First-principles data

* amorphous In-Ga oxide (In:Ga = 2:1), O atom (of a hydroxyl; neighbours Ga at 1.97 Å (which has 4 O), In at 2.32 Å (4 O), In at 2.41 Å (6 O); H at 1.006 Å; 1.01 Å from the defect) at interstitial H (charge -1; as a hydroxyl; nearest metals Ga at 2.4 Å, In at 2.4 Å, Ga at 2.4 Å, In at 2.7 Å and Ga at 2.7 Å): HSE06 ΔSCF on r²SCAN geometries (remark: a learned potential made the glass; the structure isn't a minimum in HSE06; metals trap two of the electrons, and in HSE06 such forms are almost never as stable as charge +1; without the cell's charged background, about 0.2 eV higher per unit of positive charge) O 1s BE shift vs. mean O BE of the defect-free film 2.01 eV
* GaN (wurtzite), Ca content 25% and Zr content 25% of cation sites, zero stress, single Ga<sub>24</sub>Ca<sub>12</sub>Zr<sub>12</sub>N<sub>48</sub> SQS, homogeneous polarization switching via the nonpolar h-BN-like phase: HSE06 on r²SCAN+rVV10 geometries calculated band gap E<sub>g</sub> (at the transition state) 2.15 eV
* near-interface O vacancy with added NH, for a-SiO<sub>2</sub> on a-InGaZnO<sub>4</sub>, depth in a-InGaZnO<sub>4</sub> = 0.8 Å, relative to interface 1: HISS (remark: one site in one model; includes a wider rearrangement of the stack; the same calculation in HSE06 missed its lab check) thermodynamic charge-state transition energy (+2/0) measured from the valence band top of amorphous InGaZnO<sub>4</sub> 1.82 eV
* pseudomorphic Ag on Fe(100): rev-vdW-DF2 (remark: the same calculation in r2SCAN+rVV10 missed its lab check on wetting) layer 1 addition energy per atom, relative to the equilibrium bulk metal (negative: wets) -0.35 eV, ΔE per atom for adding monolayer 2 from unstrained bulk metal -0.01 eV, ΔE per atom for adding monolayer 3 from unstrained bulk metal 0.02 eV, excess surface energy of the monolayer-covered substrate over the bare substrate, bulk-metal reference -0.70 J/m², E<sub>b</sub> per atom at 1 ML vs. free atoms (positive = bound) 3.11 eV, burial energy per atom of the first monolayer, below the substrate's top layer 1.37 eV
* amorphous InGaZnO4 (cooled at 3 K/ps), O atom (bonded to 1 In, 1 Ga and 2 Zn; 3.89 Å from the defect) at interstitial H (charge +1; as a hydroxyl; nearest metals In at 2.5 Å, In at 2.7 Å, In at 2.7 Å, Zn at 2.7 Å and Ga at 2.7 Å): r²SCAN (remark: not checked against measurements; a learned potential made the glass; without the cell's charged background, about 0.2 eV higher per unit of positive charge; with the core hole its sign may differ) O 1s binding energy shift in the initial-state approximation, relative to the O mean in the pristine film 0.26 eV, initial-state oxygen 1s core-electron binding energy minus that of the same atom without the defect 0.12 eV
* amorphous oxide with a metal composition of In:Ga:Zn = 1:3:6, O atom (bonded to 1 Ga and 2 Zn; 1.81 Å from the defect) at an O vacancy holding two H (charge +2; as one H on metal and a hydroxyl; the missing O was bonded to 1 In, 1 Ga and 2 Zn; nearest metals Ga at 1.9 Å, Zn at 2.0 Å, Zn at 2.2 Å, In at 3.1 Å and Ga at 3.5 Å): LAK on r²SCAN geometries (remark: such values missed their lab check; a learned potential made the glass) NQCC C_Q for ¹⁷O -4.20 MHz
* clean (-111)-oriented monoclinic ZrO<sub>2</sub> surface, F atom (bonded to 2 Zr of the surface) of reacted SiF4 (split into F3Si (on O and Zr) and F (on Zr)), adsorbed at an areal density of 0.75/nm²: HSE06 ΔSCF on r²SCAN+rVV10 geometries (remark: its lab check passed, but had no case like this; other products may be lower) F 1s core-electron binding energy (CEBE) from the adsorbate-free substrate's vacuum level on a scale anchored to one measured line 689.05 eV
* aqueous-phase oxidation of Ge(SiH<sub>3</sub>)(OH)<sub>2</sub>-SiH<sub>3</sub> (a cluster representing SiGe) at the Ge-Si bond by the HO<sub>2</sub>⁻ ion, 1 further explicit water, etchant at 1 mol/L, multistep oxidation: ωB97M-V/C-PCM//B3LYP-D4 (remark: this method missed its lab check; the change with temperature is unreliable; with so few waters the separated reactants lie too high, so the etchant seems too reactive; ωB97M-V's barriers for Ge and SiGe are far above those from measured etch rates) per-bond log10 TST rate (rate in s⁻¹) for 1 M etchant at T = 80 °C 6.5
* OH adsorbed on the silicon-terminated (021) face of the C49 polymorph of TiSi<sub>2</sub> (a axis shortest, b axis longest): RPBE//rev-vdW-DF2 (remark: the same calculation in rev-vdW-DF2 missed its lab check) energy of formation from H<sub>2</sub>O(g) and H<sub>2</sub>(g) -0.90 eV
* O site occupied by N in a stack of amorphous SiO<sub>2</sub> between two TiN(001) contacts with an extra 1.7 O per nm², distance to the outermost electrode plane 9.7 Å, interface 1, in am-SiO<sub>2</sub>, coordination 2 Si, sheet density 8.6×10¹³ cm⁻²: LAK (remark: one site in one model; a level is partly filled, so the charge isn't a whole one) Bader electron transfer from the defect to the electrode -0.38, Bader partial charge of N -2.21 e
* Mo(NH<sub>3</sub>)Cl<sub>4</sub>/β-Mo<sub>2</sub>N(001) (mixed Mo/N termination): rev-vdW-DF2 (remark: this method missed its lab check) ΔE<sub>form</sub> (ref. Mo(s), HCl(g), NH<sub>3</sub>(g), H<sub>2</sub>(g)) -7.50 eV
* Co<sub>2</sub>YSi<sub>2</sub> (No. 139): RPBE + Boltzmann transport (remark: the same calculation in r2SCAN missed its lab check) electron-phonon resistivity at 295 K along [100] 18.9 μΩ·cm, c-axis phonon-limited resistivity at 295 K 10.4 μΩ·cm, phonon-limited electrical resistivity at 295 K, averaged over directions 14.9 μΩ·cm
* single Zn dopant replacing a host atom 4.6 Å under the W(100) surface: rev-vdW-DF2 vertical offset of Zn above the highest atoms of the clean substrate -4.66 Å, Zn displacement from the ideal lattice site 0.02 Å, distance between Zn and the closest W atom 2.75 Å, Bader charge of the zinc atom -0.03 e, maximum host-atom displacement 0.07 Å
* B<sub>2</sub>H<sub>6</sub> on an otherwise clean Ru(0001) surface, coverage 0.99 per nm², reacted: split into B2H5 (on Ru) and H (on Ru), 2 B-H bonds opened: r²SCAN+rVV10 Σq_Bader over the original adsorbate atoms -0.62 e, work function change upon adsorption -0.25 eV
* amorphous Si3N4 with 4.3 NH2 and 4.3 NH per nm², reaction Ru(tmm)(CO)3 → Ru(tmm)(CO)2* + CO (Ru(tmm)(CO)3 = tricarbonyl(trimethylenemethane)ruthenium) at a full inhibitor layer of butanal (bound by butanal → C4H8O*; 0.9 per nm²), 1.16 nm² cell, gas at 10 Pa: transition-state theory on r²SCAN+rVV10 (remark: not checked against measurements; an unconfirmed saddle; its edge-sharing tetrahedra may be unusually reactive; one patch of a glass that a learned potential made; the slab has a lower form; with estimated vibrations) common logarithm of the net per-site reaction rate in s⁻¹ at 150 °C, competition from other reactions ignored -12.0, common logarithm of the net per-site reaction rate in s⁻¹ at 250 °C, competition from other reactions ignored -9.7, common logarithm of the net per-site reaction rate in s⁻¹ at 350 °C, competition from other reactions ignored -8.2
* the gas-phase dissociation SBr → S + Br: r²SCAN-D4//ωB97X-D3(BJ) (remark: not checked against measurements) bond dissociation energy (BDE) at 0 K 2.69 eV
* P21/c Hf<sub>0.5</sub>Zr<sub>0.5</sub>O<sub>2</sub> co-doped with 6.25% Al and 6.25% Ga on the cation sublattice, charge-compensated by vacancies on 3.12% of O sites, cell and ions relaxed to zero stress, single Hf<sub>14</sub>Zr<sub>14</sub>Al<sub>2</sub>Ga<sub>2</sub>O<sub>62</sub> SQS cell: r²SCAN+rVV10 ECN(Ga) 4.9, d<sub>mean</sub>(Ga), bond length 1.947 Å, ECN(O) 3.3, d<sub>mean</sub>(O), bond length 2.095 Å
* Si–Sn bond cleavage in Si(OH)<sub>3</sub>-SnH<sub>3</sub> (a cluster model of SiGeSn) by F⁻ in aqueous solution, 3 additional explicit water molecules, 1 M etchant, associative mechanism: PBE0-D3(BJ)/SMD//B3LYP-D4 (remark: this method missed its lab check) Gibbs free energy of the reactant complex relative to the separated reactants at 25 °C 10.4 kJ mol⁻¹, Gibbs free energy of the first transition state (Si-F bond formation) relative to the separated reactants at 25 °C 39.8 kJ mol⁻¹, Gibbs free energy at 25 °C of adduct intermediate Int1 referenced to the infinitely separated reactants 19.3 kJ mol⁻¹, ΔG(IM2) relative to isolated reactants (bond cleaved, new group on central atom, T = 25 °C) -37.5 kJ mol⁻¹, ΔG‡ for H transfer via TS3 measured from the separated reactants at 25 °C 1.4 kJ mol⁻¹, relative Gibbs energy of the post-reaction complex (25 °C, separated reactants as zero) -52.0 kJ mol⁻¹
* bare Co(0001), HfCl4 adsorbed on a full inhibitor layer of butanal (bound by butanal → C4H7O* + ½ H2; 6.1 per nm²), less one molecule per cell,, 1.47 nm² cell: r²SCAN+rVV10 (remark: not checked against measurements; the reference layer relaxed to a lower form) energy of molecular adsorption, with negative values meaning bound -0.36 eV
* amorphous gallium zinc oxide with an atomic Ga:Zn ratio of 5:1, Zn atom (bonded to 3 O and 2 H; to 4 O without the defect; 1.79 Å from the defect) at an O vacancy holding two H (charge 0; as two H on metals; the missing O was bonded to 2 Ga and 2 Zn; nearest metals Zn at 1.8 Å, Ga at 2.0 Å, Ga at 2.1 Å, Zn at 2.3 Å and Ga at 3.3 Å): HSE06 on r²SCAN geometries (remark: such values missed their lab check; a learned potential made the glass) ⁶⁷Zn C_Q 31.3 MHz
* one NH3 molecule on free-standing graphene with a six-atom hole (one ring) whose 6 rim atoms each carry one H: rev-vdW-DF2 on r²SCAN+rVV10 geometries (remark: r2SCAN+rVV10 missed its lab check on the few such cases measured; partly strain, at r2SCAN+rVV10's lattice constant) ΔE (free gas → permeation TS) 1.75 eV, permeation barrier height E(TS) − E(physisorbed) 2.11 eV
* SiHF3 adsorbed on Si-terminated CoSi2(111): rev-vdW-DF2 ΔZPE of adsorption 0.02 eV, net Bader charge of the adsorbate -0.05 e, work function change upon adsorption at one adsorbate per 1.12 nm² 0.19 eV, highest adsorbate normal-mode frequency (harmonic approximation) 2284 cm-1
* gaseous ZrCp2Cl2, name: dichlorobis(cyclopentadienyl)zirconium: B2GP-PLYP-D3(BJ)//ωB97X-D3(BJ) (remark: not checked against measurements) ionisation energy (vertical) 8.58 eV, IE_ad 8.35 eV, electron affinity at the fixed neutral geometry 0.35 eV, EA_ad 0.81 eV, vertical detachment energy of the anion 1.05 eV
* gallium mononitride, Ge substituting for N, μ<sub>tot</sub>(q = +3) = 2 μB, μ<sub>tot</sub>(q = +2) = 3 μB: HSE (remark: one charge is never the lowest (negative U); the same atoms are lower as another defect; the spin is unsure; a lower electronic state was found; one vibration describes it poorly; such values missed their lab check) HR factor, q = +3, starting at the q = +2 geometry 22, effective phonon frequency ħΩ for charge state +3 in the +3/+2 configuration coordinate diagram 31 meV, HR factor, q = +2, starting at the q = +3 geometry 76, effective phonon frequency ħΩ for charge state +2 in the +3/+2 configuration coordinate diagram 30 meV, luminescence band width at 0 K for capture of an electron by the defect with charge +3 0.36 eV